DFT results

compound	symmetry	case	theory	remark	closest lead–oxygen distance, charge state +2 [Å]	Δr(Pb) from the lattice site, q = +2 [Å]	closest lead–oxygen distance, charge state +1 [Å]	Δr(Pb) from the lattice site, q = +1 [Å]	closest lead–oxygen distance, charge state 0 [Å]	Δr(Pb) from the lattice site, q = 0 [Å]
HfZrO4	Cmmm	Pb on Zr's site	DD-RSH-CAM	this charge state isn't settled	2.03	0.35	2.09	0.14	2.13	0.00